| Crystal | Case | Method | Remark | Result |
|---|---|---|---|---|
| Cu2O(100) with 5.6 bridging OH per nm² (a model of copper's native oxide) | reaction MoOF4 → MoOF3* + F*, 1.43 nm² cell | HSE06-D3(BJ)//r2SCAN+rVV10 | r2SCAN+rVV10 missed its lab check on barriers; a lower path may exist | transition-state energy referenced to the reactants at infinite separation -0.46 eV |
| hydroxylated m-ZrO₂(-111) (4.5 bridging OH nm⁻²) | reaction O-Zr(NMe2)3* + O3 → O-Zr(NMe2)2(NMeCH2-OOOH)* (oxidant's insertion; following O-H* + Zr(NMe2)4 → O-Zr(NMe2)3* + HNMe2; the grafted Zr is bonded to two O of the surface), periodic surface cell, 1.33 nm² | rev-vdW-DF2//r2SCAN+rVV10 | not checked against measurements; a higher saddle may lie on the way; a lower path may exist; one determinant describes ozone poorly | apparent barrier referenced to separated reactants -0.46 eV; reverse activation barrier Ea(rev) 1.51 eV |
| amorphous phosphosilicate with a 1:8 phosphorus-to-silicon atom ratio (represented by Si₃₂P₄O₇₄) | reaction P=O + HF → P(F)-OH of one molecule with one P=O bond, one reacting P=O bond (1.46 Å, chosen for a low TS), attacked P center bonded to 4 O in all, the bond's O to 1 P | PBE0-D3(BJ) on r2SCAN+rVV10 geometries | barely checked against measurements; the glass is a bond-switching model; other bonds change too; probably about 0.2 eV too low, to judge by coupled cluster on molecules; the highest of 2 saddles | saddle-point energy (isolated molecule + pristine glass taken as zero) 0.18 eV; activation energy Ea from the lowest-energy pre-reaction state at the bond 0.66 eV |
| amorphous Si3N4 with 4.3 NH2 and 4.3 NH per nm² | reaction [CH3O3S]* + Hf(NMe2)4 → NMe2* + [CH3O3S]Hf(NMe2)3 (Hf(NMe2)4 = tetrakis(dimethylamido)hafnium) at a full inhibitor layer of methanesulfonic acid (bound by MeSO3H + NH2* → CH3SO3* + NH3; 3.4 per nm²), 1.16 nm² cell | HSE06-D3(BJ)//r2SCAN+rVV10 | not checked against measurements; a higher saddle may lie on the way; an unconfirmed saddle; its edge-sharing tetrahedra may be unusually reactive; one patch of a glass that a learned potential made; the slab has a lower form | transition-state energy referenced to the reactants at infinite separation 2.97 eV; reaction barrier from the adsorbed state 3.82 eV |
| pristine Mo(110) | reaction Mo(C6H6)2 → C12H11Mo* + H* (by C-H scission) at a full inhibitor layer of acetic acid (bound by AcOH → C2H3O* + O* + ½ H2; 3.9 per nm²), less one molecule per cell,, simulation cell cross-section 1.54 nm² | rev-vdW-DF2//r2SCAN+rVV10 | not checked against measurements; a spectator ligand has slipped on or left its metal; a structure isn't fully relaxed; an unconfirmed saddle; the inhibitors move aside, over an unknown barrier | transition-state energy referenced to the reactants at infinite separation -0.86 eV; increase in TS energy caused by the inhibitor, relative to the uninhibited surface, each at its best site 2.07 eV |
| amorphous Al₂O₃ with 7.2 OH/nm² | reaction O-[C3H9Si]* + MoCp2H2 → O-MoH(C5H5)2* + [C3H9Si]H (MoCp2H2 = bis(cyclopentadienyl)dihydridomolybdenum) at a full inhibitor layer of (dimethylamino)trimethylsilane (bound by SiMe3(NMe2) + H* → SiC3H9* + C2H7N; 2.7 per nm²), less one molecule per cell,, simulation cell cross-section 1.11 nm² | ωB97M-V//r2SCAN+rVV10 | not checked against measurements; from a constrained structure, not a true saddle; one patch of a glass that a learned potential made; the slab has a lower form | transition-state energy referenced to the reactants at infinite separation 2.58 eV; reaction barrier from the adsorbed state 3.57 eV |
| pristine Cu(111) | reaction Hf(OtBu)4 → Hf(OtBu)3* + OtBu* (Hf(OtBu)4 = tetrakis(tert-butoxo)hafnium) at a full inhibitor layer of pyridine (bound by pyridine → C5H4N* + ½ H2; 4.7 per nm²), less one molecule per cell,, simulation cell cross-section 1.48 nm² | optB88-vdW//r2SCAN+rVV10 | not checked against measurements; a surface atom is drawn up, over an unknown barrier; from a constrained structure, not a true saddle | transition-state energy referenced to the reactants at infinite separation 2.28 eV; reaction barrier from the adsorbed state 3.53 eV; increase in TS energy caused by the inhibitor, relative to the uninhibited surface, each at its best site 3.04 eV |
| amorphous phase of GeSe₂ | reaction Se-Se + HF → Se-F + H-Se of one molecule with one Se-Se bond, at one 2.31 Å bond picked as typical, with the attacked Se bonded to 1 Se and 1 Ge, and the leaving Se to 1 Se and 1 Ge at an angle of 100° to the bond | r2SCAN on r2SCAN+rVV10 geometries | barely checked against measurements; a learned potential made the glass; probably about 0.2 eV too low, to judge by coupled cluster on molecules; the attacked bond doesn't fully break | saddle-point energy (isolated molecule + pristine glass taken as zero) 1.91 eV; activation energy Ea from the lowest-energy pre-reaction state at the bond 2.21 eV |
| amorphous phase of GeS₂ | reaction Ge-S + HF → Ge-F + H-S of one molecule with one Ge-S bond, representative scissile bond of 2.27 Å, attacked Ge center 4-fold coordinated by S, departing S 2-fold by Ge with a bond angle of 82° | PBE0-D3(BJ) on r2SCAN+rVV10 geometries | barely checked against measurements; a learned potential made the glass; probably about 0.2 eV too low, to judge by coupled cluster on molecules | saddle-point energy (isolated molecule + pristine glass taken as zero) 1.10 eV; activation energy Ea from the lowest-energy pre-reaction state at the bond 1.34 eV |
| borophosphosilicate glass (Si₂₈B₆P₄O₇₅, B:P:Si = 3:2:14) | reaction Si-O + NH3 → Si-NH2 + H-O of one molecule with one Si-O bond, attack on the Si of one SiO4 unit, at a 1.65 Å bond selected for a low-lying product, leaving O attached to 1 P and 1 Si at an angle of 137° | PBE0-D3(BJ) on r2SCAN+rVV10 geometries | barely checked against measurements; the glass is a bond-switching model; probably about 0.2 eV too low, to judge by coupled cluster on molecules | saddle-point energy (isolated molecule + pristine glass taken as zero) 0.56 eV; activation energy Ea from the lowest-energy pre-reaction state at the bond 0.85 eV |
| amorphous SiO₂ with 4.1 OH/nm² | reaction O-[C6H15Si]* + HfCl4 → O-HfCl3* + [C6H15Si]Cl at a full inhibitor layer of butyl(dimethylamino)dimethylsilane (bound by SiMe2(nBu)(NMe2) + H* → SiC6H15* + C2H7N; 2.1 per nm²), less one molecule per cell,, simulation cell cross-section 1.45 nm² | optB88-vdW//r2SCAN+rVV10 | not checked against measurements; one patch of a glass that a learned potential made; the slab has a lower form | transition-state energy referenced to the reactants at infinite separation 0.50 eV; reaction barrier from the adsorbed state 1.53 eV; adsorbed-product state energy with respect to the isolated reactants -0.57 eV; E(separated products) − E(separated reactants) 0.07 eV |
| pristine W(110) | reaction [C2H3O2]* + MoOCl4 → Cl* + [C2H3O2]MoOCl3* at a full inhibitor layer of acetic acid (bound by AcOH → C2H3O2* + ½ H2; 7.4 per nm²), simulation cell cross-section 1.48 nm² | optB88-vdW//r2SCAN+rVV10 | not checked against measurements; from a constrained structure, not a true saddle; its electronic state is in doubt | transition-state energy referenced to the reactants at infinite separation 2.27 eV |
| clean TiN(100) | reaction Ru(EtCp)(dmpd) → Ru(EtCp)* + dmpd* (Ru(EtCp)(dmpd) = (2,4-dimethylpentadienyl)(ethylcyclopentadienyl)ruthenium) at a full inhibitor layer of butylphosphonic acid (bound by BuPO3H2 → PC4H10O3* + ½ H2; 5.6 per nm²), simulation cell cross-section 1.78 nm² | rev-vdW-DF2//r2SCAN+rVV10 | not checked against measurements; a structure isn't fully relaxed; a surface atom is drawn up, over an unknown barrier; from a constrained structure, not a true saddle; its electronic state is in doubt | transition-state energy referenced to the reactants at infinite separation 10.88 eV; reaction barrier from the adsorbed state 11.28 eV; increase in TS energy caused by the inhibitor, relative to the uninhibited surface, each at its best site 10.50 eV |
| sp²-bonded a-BN | reaction B-N + HF → B-F + H-N of one molecule with one B-N bond, at a typical 1.46 Å bond making B–N–B angles of 121° and 129°, target B bonded to 3 N, leaving N to 3 B | rev-vdW-DF2 on r2SCAN+rVV10 geometries | barely checked against measurements; the glass is a bond-switching model; probably about 0.2 eV too low, to judge by coupled cluster on molecules | saddle-point energy (isolated molecule + pristine glass taken as zero) 0.68 eV; activation energy Ea from the lowest-energy pre-reaction state at the bond 1.12 eV |
| amorphous Ta2O5 with 4.7 OH per nm² | reaction O-[C5H13O2Si]* + Ru(EtCp)2 → O-Ru(EtCp)* + [C5H13O2Si]EtCp (Ru(EtCp)2 = bis(ethylcyclopentadienyl)ruthenium) at a full inhibitor layer of trimethoxy(propyl)silane (bound by Si(nPr)(OMe)3 + H* → SiC5H13O2* + CH4O; 1.6 per nm²), 1.27 nm² cell | rev-vdW-DF2//r2SCAN+rVV10 | not checked against measurements; a higher saddle may lie on the way; from a constrained structure, not a true saddle; one patch of a glass that a learned potential made; the products lie above the transition state; the slab has a lower form | transition-state energy referenced to the reactants at infinite separation 3.43 eV |
| amorphous phase of SrTiO₃ | reaction Sr-O + H2O → Sr-OH + H-O of one molecule with one Sr-O bond, one site picked for a low TS, d(Sr–O) = 2.63 Å, CN(attacked Sr) = 7 O, CN(leaving O) = 1 Ti + 3 Sr, angles to the bond at O = 90°, 118°, 145° | r2SCAN+rVV10 | barely checked against measurements; a learned potential made the glass; other bonds change too; probably about 0.2 eV too low, to judge by coupled cluster on molecules; the search is unsure in glasses with a metal; the attacked bond doesn't fully break | saddle-point energy (isolated molecule + pristine glass taken as zero) -1.09 eV |